compound, symmetry, case, functional, remark, result
monoclinic ZrO2, "P21/c, #14", "Re_Zr, net magnetization 2 μB (q = +1), 3 μB (q = 0)", DD-r2SCAN, a lower electronic state was found; such values missed their lab check, "E_rel (q = +1, from the q = 0 geometry) 1.42 eV; S (q = +1, from the q = 0 geometry) 37; 1D effective phonon energy ħΩ, charge +1, +1/0 CCD 34 meV; E_rel (q = 0, from the q = +1 geometry) 1.70 eV; S (q = 0, from the q = +1 geometry) 61; 1D effective phonon energy ħΩ, charge 0, +1/0 CCD 25 meV"
scission of AlHF* into AlF* and H* on γ-TiAl(110) terminated by Al, -, -, harmonic transition-state theory on rev-vdW-DF2, this method missed its lab check on barriers; no saddle was found on the path, "log10 of the rate constant of the forward reaction in s⁻¹ at 200 °C 11.9; log10 of the rate constant of the forward reaction in s⁻¹ at 300 °C 12.2; log10 of the rate constant of the forward reaction in s⁻¹ at 400 °C 12.5; log10 of the reverse rate constant in s⁻¹ at 300 °C, per site at unit coverages 8.5"
the gas-phase reaction GeMe3F → GeMe3 + F, -, -, ωB97M-V//PBE0-D3(BJ) in PySCF, -, bond dissociation enthalpy (BDE) at 298 K 565.9 kJ mol⁻¹
gaseous SnCl2(SMe2), -, name: dichloro(dimethyl sulfide)tin, ωB97M-V without VV10//ωB97X-D3(BJ), -, electric dipole moment 4.96 D
C, "Fd-3m, #227", "Li_C, most stable geometry for each charge state", DD-r2SCAN, the spin is unsure, "relaxation volume of the defect with charge 0 5.7 Å^3; lower bound over defect orientations of the formation energy change per unit tensile biaxial strain in the (001) plane, defect charge 0 -297 meV/%; (dE_f/dε_∥)_max over orientations, (001) biaxial strain, tension positive, q = 0 -297 meV/%; minimum ∂E_form/∂ε over orientations, uniaxial tension along [110] with lateral relaxation, charge state 0 -165 meV/%; rate of change of the formation energy with uniaxial-stress tensile strain along [110], q = 0, highest value over orientations -129 meV/%"
AuAl2, Fm-3m, "randomly placed Al atoms on Au sites, 5.8 per 100 lattice sites, or 17% of the Au sites", DFT-PBEsol, -, density 6.74 g/cm3; (V − V_perfect)/V_perfect at equal number of lattice sites (uncertainty ≥ 0.5 pp) 1.0 %
Sb ad-cluster of 3 atoms on W(110), -, "minimum-energy configuration found, non-reacted with the surface", r2SCAN+rVV10, this method missed its lab check, "energy gain per atom on clustering of isolated adatoms (positive if clustering is favorable) -0.17 eV; E_detach (one atom to an isolated adatom) -0.28 eV; E_bind per atom, free-atom reference (positive = stable) 4.76 eV"
capture of a free electron by vapor-phase Ni(CO)3(N2) with dissociation to Ni(CO)2(N2)⁻ + CO, -, -, PBE0-D3(BJ)//ωB97X-D3(BJ), not checked against measurements; the double hybrid and the other functionals disagree, thermodynamic threshold energy at 0 K 0.13 eV